DFT results

r2SCAN+rVV10, averaged at 300 K predicts that Li2SnF6 in P-31m has a mean hole effective mass mh* of 11.07 m_0.

r²SCAN predicts that Ac3GeSe2 in Immm has a ρ of 7.64 g/cc, an energy relative to competing phases of -15 meV atom⁻¹, an E_coh of 5.10 eV per atom and a D(EF) of 0.31 per eV per atom.